DFT results

Compound & System & Theory & Remark & Result \\
\hline
pair of neutral He and S atoms in vacuum & lowest unrestricted SCF solution located & scalar-relativistic r2SCAN & - & expectation value of S² (0.6 Å apart) 0.00; expectation value of S² (0.7 Å apart) 0.00; expectation value of S² (0.8 Å apart) 0.00; expectation value of S² (0.9 Å apart) 0.00; expectation value of S² (1 Å apart) 0.00; expectation value of S² (1.1 Å apart) 0.00 \\
Y adatom on Al/Y-terminated D019 Al3Y(0001) & unreconstructed surface & RPBE & not checked against measurements; this ideal face wouldn't be stable in equilibrium & effective formation energy (against the bulk, stoichiometric crystal at 300 °C) 0.37 eV \\